First-principles data

Ru(0001), with a full layer of H in fcc hollows, surface Ru atom (bonded to 2 H and 9 Ru, and to Br of the adsorbate; level with the adsorbate-free surface's top heavy atom; one of 3 alike) beside reacted Br2 (split into 2 × Br (on Ru)), coverage 0.99 per nm²
functional: r2SCAN+rVV10
remark: other products may be lower
Ru-H bond length (min): 1.88 Å
largest bonded Ru–H distance: 1.89 Å
shortest Ru–Ru bond length: 2.61 Å
longest Ru–Ru bond length: 2.76 Å
distance from surface Ru to the bonded Br atom of the adsorbate: 2.57 Å